| Formula | Symmetry | System | Functional | Remark | Result |
|---|---|---|---|---|---|
| disilicon dinitride oxide | Cmc21 | sinoite structure (lattice parameters c < b < a), tension along [001] under uniaxial stress | RPBE | the same calculation in r2SCAN missed its lab check | ideal tensile strength σ_ideal at the first Cauchy stress maximum 41.8 GPa |
| gas-phase ligand exchange Rh(EtCp)(chd) + AlH3 → RhH(chd) + AlH2(EtCp) | - | chd: 1,3-cyclohexadiene | transition-state theory with Eckart tunneling on r2SCAN-D4//ωB97X-D3(BJ) | not checked against measurements; in ωB97M-V at 300 °C it's limited by the products' separation, so only an upper bound | log₁₀[k_∞(100 °C)/(cm³ molec⁻¹ s⁻¹)] -27.5; log₁₀[k_∞(200 °C)/(cm³ molec⁻¹ s⁻¹)] -23.0; log₁₀[k_∞(300 °C)/(cm³ molec⁻¹ s⁻¹)] -20.1; log₁₀[k_∞(400 °C)/(cm³ molec⁻¹ s⁻¹)] -18.0 |
| Cu diffusion along the Σ13 (510)[001] symmetric tilt grain boundary in fcc Al | - | - | DFT (PBEsol) | the same calculation in r2SCAN missed its lab check | migration energy of the substitutional copper–aluminum vacancy complex along [001] 0.85 eV; migration energy of the substitutional copper–aluminum vacancy complex along [1-50] 1.37 eV; migration activation energy E_m of interstitial(cy) Cu parallel to [001] 0.32 eV |
| 4H-carborundum | - | platinum at an interstitial site (Pt(i)), 4H polytype, charge +1, spin 1/2, about C1 symmetry, nucleus: C with 3 Si at 1.79 to 2.17 Å and 1 Pt at 1.93 Å, with the most spin | DD-PBE0 on HSE06 geometries | - | carbon-13 contact hyperfine coupling 73.2 MHz; anisotropic ¹³C HFC A_aniso (A∥ = A_iso + 2A_aniso) 44.2 MHz; Voronoi atomic spin population ρ 0.473 electrons |
| titanium disilicide | Cmcm | S at a vacancy trap on the Si sublattice, energetically most favorable Si site, S adjacent to 8 Si and 4 Ti, including the cost of creating the vacancy, relative to gas-phase S2 and elemental Si | PBEsol on rescaled r2SCAN geometries | not checked against measurements | solution energy E_sol excluding zero-point energy 0.07 eV; solution energy including r2SCAN zero-point energy 0.10 eV |
| zinc-blende GaP | F-43m | Si on Ga's site, charge +1, Td symmetry, local vibrational mode: the only one, 3-fold degenerate | HSE06 at r2SCAN's lattice | - | ω_harm (64-site cell, 1 k-point) 471 cm⁻¹ |
| product complex of the gas-phase ligand exchange Mo((CH3)3CN)2(N(CH3)2)2 + Al(CH3)3 → Mo((CH3)3CN)2(N(CH3)2)(CH3) + Al(N(CH3)2)(CH3)2 | - | multiplicity: singlet | PW6B95-D3(BJ)//ωB97X-D3(BJ) | not checked against measurements | enthalpy relative to the separated reactants at 298 K -175.5 kJ mol⁻¹ |
| palladium monosilicide | Pnma | substrate-free layer, 0.69 nm thick, parallel to the (010) plane, conduction along [100] at 300 K, 4 atomic planes thick | RPBE on rescaled r2SCAN geometries | not checked against measurements | width-normalised ballistic conductance for a chemical potential shift of -0.2 eV 4.39 G₀/nm; width-normalised ballistic conductance for a chemical potential shift of -0.1 eV 4.72 G₀/nm; width-normalised ballistic conductance for a chemical potential shift of +0.1 eV 4.93 G₀/nm; width-normalised ballistic conductance for a chemical potential shift of +0.2 eV 4.80 G₀/nm |
| (100)-(2×1) Si0.5Ge0.5 with one Cl on each dimer atom | - | etch step (*Ge)(*Si)(*SiCl)GeCl + Cl(g) → (*Ge)(*SiCl)GeCl2 + *Si• (Cl• breaking the Ge-Si back bond, from the Ge side), at a site where one Ge atom starts bonded to Cl at 2.16, Si at 2.41, Si at 2.47, Ge at 2.44 Å, 1.22 nm² cell | r2SCAN+rVV10 | this method missed its lab check on barriers; one random arrangement of the alloy; other bonds change too; semilocal DFT tends to lower or remove radicals' barriers; the saddle may be that of another motion | activation barrier from an intermediate 0.38 eV; reverse barrier height referenced to an intermediate 1.41 eV; overall barrier height, max(E_j − E_i) for state j after state i 0.38 eV |
| interstitial oxygen impurity just beneath the (100) face of tungsten | - | O coverage of 1.2 atoms/nm², most favorable site at most 2.15 Å beneath the surface | rev-vdW-DF2 | this method missed its lab check on pure metals | O absorption energy relative to H2O(g) − H2(g) (negative if exothermic) 2.16 eV; relative energy vs. surface O 3.96 eV |
| a-In-Ga-O (cation ratio In:Ga = 1:1) | - | O atom (bonded to 1 In and 2 Ga; 2.85 Å from the defect) at an O vacancy holding one H (charge -1; as H on metal; the missing O was bonded to 2 In and 1 Ga; nearest metals Ga at 1.9 Å, In at 2.3 Å, In at 2.5 Å, In at 3.6 Å and Ga at 3.7 Å) | DFT (r2SCAN) | such values missed their lab check; a learned potential made the glass; it may ionize in a larger cell; metals trap two of the electrons, and in HSE06 such forms are almost never as stable as charge +1 | ¹⁷O quadrupole coupling constant (C_Q) 4.10 MHz; electric field gradient asymmetry parameter 0.34 |
| WBr5 + HI → WBr4I + HBr (gas-phase protonolysis) | - | - | PW6B95-D3(BJ)//ωB97X-D3(BJ) | the same calculation in ωB97M-V missed its lab check on transition metals' reaction enthalpies; strong spin-orbit coupling is left out | enthalpy of reaction at 298 K -2.1 kJ mol⁻¹ |
| elemental silicon | - | gallium-manganese pair (Ga(Si)–Mn(i)), charge +1, spin 5/2, about C3v symmetry, nucleus: Si with 4 Si at 2.35 to 2.36 Å, 4.62 Å from the atom with the most spin, mean of 3 alike | hybrid DFT (HSE06) | the isotropic part lacks core polarization | A_iso(²⁹Si) -1.52 MHz; axial spin-dipolar term b of the ²⁹Si A-tensor (A∥ = a_iso + 2b) -0.26 MHz |
| gas-phase ligand exchange between SiF4 and SiH(CH3)3 to form SiHF3 and SiF(CH3)3 | - | - | ωB97M-V//ωB97X-D3(BJ) | - | κ_Eck at 100 °C for the highest-lying TS 1; κ_Eck at 200 °C for the highest-lying TS 1; κ_Eck at 300 °C for the highest-lying TS 1; κ_Eck at 400 °C for the highest-lying TS 1 |
| gas-phase ligand exchange between AlF3 and BBr3 to form AlBrF2 and BBr2F | - | - | transition-state theory with Eckart tunneling on ωB97M-V//ωB97X-D3(BJ) | not checked against measurements; in ωB97M-V at 300 °C it's limited by collisions, so only an upper bound; overstated, as the saddle lies below the reactants | log10 of the ratio of reaction rate to collision rate at 100 °C in the high-pressure limit 0.0; log10 of the ratio of reaction rate to collision rate at 200 °C in the high-pressure limit 0.0; log10 of the ratio of reaction rate to collision rate at 300 °C in the high-pressure limit 0.0; log10 of the ratio of reaction rate to collision rate at 400 °C in the high-pressure limit -0.1 |
| bare (111)-oriented platinum surface | - | ordered monolayer of the phosphonic acid C12H24F3O3P (R-PO(OH)2 → RPO3H* + ½ H2, R = 12,12,12-trifluorododecyl), 1-molecule cell, 5 molecules/nm² | optB88-vdW on rev-vdW-DF2 geometries | not checked against measurements; noisy by about 0.05 eV | substrate workfunction (WF) before SAM deposition 5.99 eV |
| α-cristobalite SiO2(101) slab with 4.9 single Si–OH groups per square nanometer of surface | - | reaction O-BMe2* + NH3 → O-BMe(NH2)* + CH4 (co-reactant's ligand exchange; following O-H* + BMe3 → O-BMe2* + CH4; the grafted B is bonded to one O of the surface), calculated in a cell of 1.63 square nanometers | transition-state theory on HSE06-D3(BJ)//r2SCAN+rVV10 | r2SCAN+rVV10 missed its lab check on barriers | common logarithm of the reaction rate in s⁻¹ per open site under 1 Torr of reactant gas at 100 °C -9.2; common logarithm of the reaction rate in s⁻¹ per open site under 1 Torr of reactant gas at 200 °C -7.4; common logarithm of the reaction rate in s⁻¹ per open site under 1 Torr of reactant gas at 300 °C -6.3; common logarithm of the reaction rate in s⁻¹ per open site under 1 Torr of reactant gas at 400 °C -5.4; log10 of the rate constant (s⁻¹) for reaction from the adsorbed state at 100 °C -9.1; log10 of the rate constant (s⁻¹) for reaction from the adsorbed state at 200 °C -4.8 |
| amorphous phase of As2Se3 | - | reaction As-Se + H2 → As-H + H-Se of one molecule with one As-Se bond, representative scissile bond of 2.45 Å, attacked As center 3-fold coordinated by Se, departing Se 2-fold by As with a bond angle of 85° | PBE0-D3(BJ) on r2SCAN+rVV10 geometries | the same calculation in r2SCAN+rVV10 missed its lab check on reaction energies; a learned potential made the glass | ΔE_rxn (vs. free molecule + empty glass, negative = favourable) 0.34 eV |
| amorphous In-Ga-Zn oxide (In:Ga:Zn = 1:3:6) | - | Zn atom (bonded to 4 O; 2.67 Å from the defect) at interstitial H (charge -1; as a hydroxyl; nearest metals Zn at 2.2 Å, Zn at 2.4 Å, Ga at 2.4 Å, Zn at 2.7 Å and Zn at 2.8 Å) | DFT (r2SCAN) | such values missed their lab check; a learned potential made the glass; metals trap two of the electrons, and in HSE06 such forms are almost never as stable as charge +1; includes a lasting rearrangement of the glass | ⁶⁷Zn NMR quadrupolar coupling parameter C_Q -15.9 MHz; electric field gradient asymmetry parameter 0.31 |
| Ta4Pd3Te16 | C2/m | r2SCAN structure, axes b < c < a | DFT (PBEsol) | without dispersion, so weakly bound layers or chains may lie too far apart | average carrier speed at the Fermi level 3.27 ×10⁵ m/s |
| CH3F_ads → CH3_ads + F_ads on aluminum-terminated NiAl(100) | - | - | harmonic transition-state theory on RPBE//rev-vdW-DF2 | a structure isn't fully relaxed; the program warned about an electronic state | log10 of the rate constant of the forward reaction in s⁻¹ at 200 °C 11.2; log10 of the rate constant of the forward reaction in s⁻¹ at 300 °C 11.6; log10 of the rate constant of the forward reaction in s⁻¹ at 400 °C 11.8; common logarithm of the rate constant of the back reaction in s⁻¹ per site, at 300 °C and unit coverages -16.0; log10 of the reactive sticking coefficient at 300 °C -3.6 |
| β-Si3N4(0001) with 6.0 NH2 and 6.0 NH per nm², after 6.0 exchanges per nm² of NH2 for Cl | - | one impact of a neutral 25 eV Ar atom, incident along the normal, on a line that passes 0.08 Å from H 0.7 Å above the top and 0.49 Å from N 0.1 Å below the top, slab at 0 K, at the moment of the greatest force on the projectile | DFT (r2SCAN) | not checked against measurements; one trajectory, not a mean | PE vs. resting slab + distant projectile 11.78 eV |
| N-substituted t-phase HfO2 (space group P42/nmc), 3.12% of anion sites N, 1.56% of O sites vacant for charge compensation | - | Hf32O61N2 supercell in its lowest-energy orientation, clamped to the -2% biaxially strained (001) plane of the polar phase | DFT (r2SCAN) | the same calculation in r2SCAN+rVV10 missed its lab check; the tetragonal cell is distorted, and is tetragonal only on average | film energy relative to the polar orthorhombic phase (Pca2_1) film 49.4 meV per formula unit |
| reactant complex of the gas-phase silylation Hf(N(CH3)2)3Cp + SiH4 → Hf(N(CH3)2)2(SiH3)Cp + HN(CH3)2 | - | multiplicity: singlet | PW6B95-D3(BJ)//ωB97X-D3(BJ) | not checked against measurements | enthalpy relative to the separated reactants at 298 K -7.3 kJ mol⁻¹ |
| rhombohedral BaTiO3 | R3m | interstitial P, with the pure elements as reservoirs | hybrid DFT (HSE06) | a lower state may be missing; an unsure finite-size correction; not checked against measurements | energy of formation for net charge +5 with the electron chemical potential at the VBM -9.00 eV |
| molybdenum monophosphide | P-6m2 | substrate-free layer, 3.02 nm thick, parallel to the (0001) plane, conduction along [11-20] at 300 K, ordered array of 5.5 fluorine adatoms per nm² on the upper face of 19 atomic layers ending in molybdenum on both sides | PBEsol + non-self-consistent spin-orbit coupling on rescaled r2SCAN geometries | not checked against measurements | width-normalised ballistic conductance for a chemical potential shift of -0.2 eV 21.3 G₀/nm; width-normalised ballistic conductance for a chemical potential shift of -0.1 eV 21.8 G₀/nm; width-normalised ballistic conductance for a chemical potential shift of +0.1 eV 21.0 G₀/nm; width-normalised ballistic conductance for a chemical potential shift of +0.2 eV 20.7 G₀/nm |
| rhombohedral LaAlO3 | R-3c | Hf on Al's site next to interstitial H, charge 0, C1 symmetry, local vibrational mode: the 2nd highest of 3 found about its light atoms | DFT (r2SCAN) | - | deuterium isotopic shift Δν in the harmonic approximation (D substituted for the defect H) -414.4 cm⁻¹; harmonic frequency ratio r = ω(H)/ω(D) for deuterium substitution of the defect's hydrogen 1.400 |
| niobium subnitride | P-31m | Os solute, rich limits from the elemental reference phases or the onset of spontaneous vacancy formation, neglecting secondary compound phases | PBEsol on r2SCAN geometries | the same calculation in r2SCAN missed its lab check | Nb-rich equilibrium activation enthalpy of diffusion via V_Nb, with its most stable site as the zero of energy 5.92 eV; activation energy for Nb-vacancy-mediated diffusion at equilibrium under N-rich conditions, referenced to the most stable site 4.31 eV |
| Cu on Ga's site near the interface of amorphous Al2O3 on amorphous InGa3Zn2O8 | - | 0.4 Å into the amorphous InGa3Zn2O8 from interface 1, at a site bonded to 4 O | HISS | one site in one model; a metastable level in HSE06 | ε(0/-1) − E_VBM, a-InGa3Zn2O8 1.50 eV |
| the second transition state in the aqueous cleavage of the Si-N bond of Si(NH2)F2-N(SiH3)2 (a cluster model of silicon nitride) by HF with H3PO4 | - | 3 further explicit waters, etchant at 1 mol/L, its parts already together, associative path; at this point: Si-O forms | B3LYP-D4/C-PCM | - | Si–N(leaving group) distance 1.728 Å; magnitude of the imaginary vibrational frequency 62 cm⁻¹; silicon–oxygen separation along the forming bond 2.957 Å; angle between the forming bond and the leaving-group bond 178 deg |
| hydroxylated (-111) surface of monoclinic HfO2 with 2.3 terminal and 2.3 bridging OH groups per nm² | - | C atom (bonded to 2 H, N and C; one of 2 alike) of intact adsorbed SiH3(NEt2), adsorption density 0.76 nm⁻² | HSE06 ΔSCF on r2SCAN+rVV10 geometries | not checked against measurements | core-level C 1s binding-energy shift (relative to C bonded to 2 H, N and C in gaseous SiH3(NEt2)) -1.56 eV |
| vacant Al site near the interface of SiO2 on both polar faces of Al0.25Ga0.75N | - | 3.1 Å into the Al0.25Ga0.75N from interface 1, the metal face, (0001), of Al0.25Ga0.75N against SiO2, site bonded to 4 N | hybrid DFT (HSE06) | one site in one model; a metastable level; the defect moves or rebonds away from this site; not converged with the cell's size; this method missed its lab check; includes rebonding | defect transition level above the valence band of Al0.25Ga0.75N for charge +3 → +2, without lattice relaxation after the transition 2.11 eV; relaxation energy after the vertical transition from charge +3 to +2 0.88 eV; defect transition level above the valence band of Al0.25Ga0.75N for charge +2 → +3, without lattice relaxation after the transition 0.03 eV; relaxation energy after the vertical transition from charge +2 to +3 1.21 eV; ΔQ (+3/+2) 4.2 amu^½ Å |